1. wurtzite InN (P63mc), Cd on In's site: DD-RSH-CAM (remark: an unsure finite-size correction; not converged with the cell's size; this method missed its lab check) (0/+) charge transition level above the VBM 0.13 eV, (0/+) charge transition level below the CBM 0.55 eV
2. interstitial Ir atom in phosphosilicate glass with P/Si ratio 1/8, averaged over the lowest-energy site in each cell: r²SCAN+rVV10 on r²SCAN geometries (remark: not checked against measurements; the glass is a bond-switching model) (+/2+) charge transition level above the VBM 1.37 eV, (0/+) charge transition level above the VBM 1.86 eV, (-/0) charge transition level above the VBM 4.18 eV
3. monoclinic HfO$_2$, $\mathrm{Sn_{Hf}}$–$\mathrm{H_{i}}$ complex, total magnetic moment 1 μB for q = 0 and 0 μB for q = -1, metastable configuration at q = 0: HISS (remark: one charge is never the lowest (negative U); it has rearranged away from the named sites; this method missed its lab check) (-/0) charge transition level above the VBM 3.24 eV, (-/0) charge transition level below the CBM 3.33 eV
4. B4C (Cm), Se on C's site, on the 2a site with 6 B neighbours at a mean 1.74 Å: r²SCAN with HSE06 band edges (remark: the host's gap may be too narrow) (0/2+) charge transition level above the VBM 2.06 eV, (0/2+) charge transition level below the CBM 1.74 eV, (2-/0) charge transition level above the VBM 3.27 eV, (2-/0) charge transition level below the CBM 0.53 eV
5. interstitially incorporated Co in amorphous GeSe, averaged over the lowest-energy site in each cell: DFT (r2SCAN) (remark: not checked against measurements; a learned potential made the glass; an electronic state is unsure; charge or spin leaves the guest in some cells) (0/+) charge transition level above the VBM 0.30 eV
6. ordered AlSb$_{0.125}$As$_{0.875}$ (#216), $\mathrm{Cu_{i}}$, alloy with an ordered atomic arrangement: DD-RSH-CAM + a hydrogenic model with r²SCAN's band mass (remark: a lower state may be missing; less sure for a partly filled d or f shell; this method missed its lab check) (0/+) charge transition level above the VBM 1.75 eV, (0/+) charge transition level below the CBM 0.03 eV
7. ordered Mg$_{0.75}$Cd$_{0.25}$Te (#215), $\mathrm{Pb_{Cd}}$, alloy with an ordered atomic arrangement: G₀W₀@r²SCAN + r²SCAN+rVV10 relaxation energies (remark: spin-orbit coupling matters here, and is left out; a charge may not be stable; the host's gap may be too narrow; not converged with the cell's size; not checked against measurements) (+/2+) charge transition level above the VBM 0.43 eV
8. rhombohedral Bi2Se3 (R-3m), interstitial Cr: r²SCAN+rVV10 with HSE06 band edges (remark: a lower state may be missing; spin-orbit coupling matters here, and is left out; less sure for a partly filled d or f shell; this method missed its lab check) (2+/3+) charge transition level above the VBM 0.38 eV, (2+/3+) charge transition level below the CBM 0.42 eV, (+/2+) charge transition level above the VBM 0.76 eV, (+/2+) charge transition level below the CBM 0.05 eV
9. interstitially incorporated Rh in amorphous GeS$_2$, averaged over the lowest-energy site in each cell: PBEsol on r²SCAN geometries (remark: not checked against measurements; a learned potential made the glass; the guest binds to a flaw of the glass in some cells; charge or spin leaves the guest in some cells; an electronic state is unsure; inside a band) (+/3+) charge transition level above the VBM -0.47 eV
10. Ge, $\mathrm{S_{Ge}}$–$\mathrm{O_{i}}$ complex, energetically preferred configuration in each charge state: DD-r²SCAN (0/+) charge transition level above the VBM 0.41 eV, pressure coefficient of the energy separation from the VBM up to the (+1/0) level -14 meV/GPa, pressure coefficient of the (+1/0) transition level relative to the conduction band, as depth below the CBM 63 meV/GPa
11. AlN, $\mathrm{Ga_{Al}}$–$\mathrm{S_{N}}$ complex, energetically preferred configuration in each charge state: DFT (r2SCAN) (remark: not checked against measurements) (-/0) charge transition level above the VBM 4.68 eV, pressure coefficient of the energy separation from the VBM up to the (0/-1) level 22 meV/GPa, pressure coefficient of the (0/-1) transition level relative to the conduction band, as depth below the CBM 21 meV/GPa
12. bixbyite In$_2$O$_3$ (#206), $\mathrm{N_{O}}$–$\mathrm{Ti_{In}}$ complex, energetically preferred configuration in each charge state: hybrid DFT (HSE06) (remark: not checked against measurements) (2+/3+) charge transition level above the VBM 1.08 eV
13. ordered Ga$_{0.125}$Al$_{0.875}$N (#8), $\mathrm{Gd_{Al}}$, ordered compound, not a random alloy, Wyckoff site 2a, 4 × N at d$_{avg}$ = 1.90 Å: DD-RSH-CAM (remark: 4f levels left out) (0/+) charge transition level above the VBM 0.82 eV, (0/+) charge transition level below the CBM 5.17 eV
14. zinc-blende BP (#216), $\mathrm{Au_{i}}$: G₀W₀@r²SCAN + r²SCAN relaxation energies (remark: a lower state may be missing; spin-orbit coupling matters here, and is left out; less sure for a partly filled d or f shell; not converged with the cell's size; not checked against measurements) (0/+) charge transition level above the VBM 1.53 eV
15. ordered Ga$_{0.5}$Al$_{0.5}$Sb (#115), $\mathrm{Ca_{Ga}}$, alloy with an ordered atomic arrangement: hybrid DFT (HSE06) (remark: spin-orbit coupling matters here, and is left out; may be too deep; not checked against measurements) (-/0) charge transition level above the VBM 0.02 eV, (-/0) charge transition level below the CBM 1.07 eV
16. Ga3AlP4 (P-43m), F on P's site, an ordered alloy: DD-RSH-CAM (remark: a charge may not be stable) (2-/0) charge transition level above the VBM 2.20 eV, (2-/0) charge transition level below the CBM 0.18 eV
17. ferroelectric LiNbO$_3$ (#161), $\mathrm{Cu_{Nb}}$: r²SCAN with HSE06 band edges (remark: less sure for a partly filled d or f shell; the host's gap is unsure; this method missed its lab check) (3-/2-) charge transition level above the VBM 2.65 eV, (3-/2-) charge transition level below the CBM 2.38 eV, (4-/3-) charge transition level above the VBM 3.85 eV, (4-/3-) charge transition level below the CBM 1.18 eV
18. ceria (CeO$_2$) (#225), $\mathrm{Hf_{Ce}}$: hybrid DFT (HSE06) (remark: spin-orbit coupling matters here, and is left out; less sure for a partly filled d or f shell; r2SCAN misplaces the host's 4f levels; the host's gap may be too narrow) (2+/3+) charge transition level above the VBM 0.94 eV, (2+/3+) charge transition level below the CBM 2.69 eV, (0/2+) charge transition level above the VBM 1.50 eV, (0/2+) charge transition level below the CBM 2.13 eV
19. rutile TiO$_2$ (#136), $\mathrm{Hg_{Ti}}$, spin state with total moment 0 μB for defect charge +2 and 1 μB for defect charge +1: DFT (r2SCAN) (remark: one charge is never the lowest (negative U); depends on the cell's size; this method missed its lab check) (+/2+) charge transition level above the VBM 0.41 eV, (+/2+) charge transition level below the CBM 1.80 eV
20. Aurivillius-phase SrBi2Ta2O9 (Cmc21), Pt on Sr's site: hybrid DFT (HSE06) (remark: spin-orbit coupling matters here, and is left out; less sure for a partly filled d or f shell; the host's gap is unsure) (0/2+) charge transition level above the VBM 1.34 eV, (0/2+) charge transition level below the CBM 2.42 eV, (2-/0) charge transition level above the VBM 3.01 eV, (2-/0) charge transition level below the CBM 0.74 eV
21. anosovite-type Ta$_3$N$_5$, vanadium substitutional on Ta, occupying 8f with 6 N neighbours at an average 2.09 Å: DD-RSH-CAM (remark: less sure for a partly filled d or f shell; this method missed its lab check) (3+/4+) charge transition level above the VBM 0.62 eV, (3+/4+) charge transition level below the CBM 1.69 eV, (0/3+) charge transition level above the VBM 0.90 eV, (0/3+) charge transition level below the CBM 1.41 eV, (-/0) charge transition level above the VBM 1.13 eV, (-/0) charge transition level below the CBM 1.18 eV
22. ordered Hf$_{0.5}$Zr$_{0.5}$O$_2$ (#65), $\mathrm{Pt_{i}}$: G₀W₀@r²SCAN + r²SCAN relaxation energies (remark: a lower state may be missing; spin-orbit coupling matters here, and is left out; less sure for a partly filled d or f shell; an unsure finite-size correction; the host's gap may be too narrow; not converged with the cell's size; not checked against measurements) (2+/4+) charge transition level above the VBM 2.00 eV
23. β-Ga$_2$O$_3$, $\mathrm{Li_{Ga}}$–$\mathrm{H_{i}}$ complex, Ga site with O coordination number 4 and average bond distance 1.84 Å, supercell moment 2 μB for charge +1, 1 μB for charge 0: hybrid DFT (HSE06) (0/+) charge transition level above the VBM 1.06 eV, (0/+) charge transition level below the CBM 3.15 eV
24. cubic diamond (C), $\mathrm{Be_{C}}$–$\mathrm{V_{C}}$ complex, energetically preferred configuration in each charge state: DD-r²SCAN (-/0) charge transition level above the VBM 2.07 eV, pressure coefficient of the energy separation from the VBM up to the (0/-1) level 3 meV/GPa, pressure coefficient of the (0/-1) transition level relative to the conduction band, as depth below the CBM 2 meV/GPa
25. O interstitial in amorphous In-Ga-Zn-O (In:Ga:Zn = 1:2:1), at a site where it rests at charge 0 as a peroxide ion, with O bonded to Ga at 1.93 Å, Zn at 1.99 Å, and O bonded to Ga at 1.84 Å: DFT (r2SCAN) (remark: a learned potential made the glass; not checked against measurements, and a related check on crystals missed; one site in one model) (2-/0) charge transition level above the VBM 0.70 eV
26. an adatom of N on free-standing monolayer 1T-SnSe2: dielectric-dependent range-separated hybrid r²SCAN (remark: the same atoms are lower as another defect; such values missed their lab check) (0/+) charge transition level above the VBM 0.80 eV, (0/+) charge transition level below the CBM 1.56 eV, position of the +1/0 defect transition level relative to E$_{vac}$ -6.24 eV
27. P on W's site in free-standing monolayer 2H-WSe2: dielectric-dependent range-separated hybrid r²SCAN (remark: such values missed their lab check) (2-/-) charge transition level above the VBM 2.74 eV, (2-/-) charge transition level below the CBM -0.16 eV, position of the -1/-2 defect transition level relative to E$_{vac}$ -3.03 eV
28. CuAu-I ordered InGaAs2 (P-4m2), Pt on Ga's site, an ordered alloy, in its lowest form at each charge: DD-r²SCAN (remark: not checked against measurements) (-/0) charge transition level above the VBM 0.50 eV, pressure coefficient of the energy separation from the VBM up to the (0/-1) level -2 meV/GPa, pressure coefficient of the (0/-1) transition level relative to the conduction band, as depth below the CBM 101 meV/GPa
29. rhombohedral LaAlO$_3$, $\mathrm{Ni_{i}}$: hybrid DFT (HSE06) (remark: a lower state may be missing; less sure for a partly filled d or f shell; r2SCAN misplaces the host's 4f levels; the host's gap may be too narrow; this method missed its lab check) (+/2+) charge transition level above the VBM 2.43 eV, (+/2+) charge transition level below the CBM 3.05 eV, (0/+) charge transition level above the VBM 4.90 eV, (0/+) charge transition level below the CBM 0.58 eV
30. interstitially incorporated Ta in amorphous Al$_2$O$_3$, averaged over the lowest-energy site in each cell: DD-PBE0 on r²SCAN geometries (remark: not checked against measurements; a learned potential made the glass) (3+/4+) charge transition level above the VBM 3.86 eV, (2+/3+) charge transition level above the VBM 4.61 eV, (+/2+) charge transition level above the VBM 5.35 eV, (0/+) charge transition level above the VBM 5.63 eV
31. HfSiO$_4$ (#141), $\mathrm{N_{O}}$, spin state with total moment 0 μB for defect charge +1 and 1 μB for defect charge 0: HISS (remark: one charge is never the lowest (negative U); the same atoms are lower as another defect; the spin is unsure; this method missed its lab check) (0/+) charge transition level above the VBM 1.86 eV, (0/+) charge transition level below the CBM 6.34 eV
32. GaN, $\mathrm{Ca_{Ga}}$–$\mathrm{Si_{Ga}}$ complex, spin state with total moment 1 μB for defect charge +1 and 0 μB for defect charge 0: DD-r²SCAN (0/+) charge transition level above the VBM 0.51 eV, (0/+) charge transition level below the CBM 3.18 eV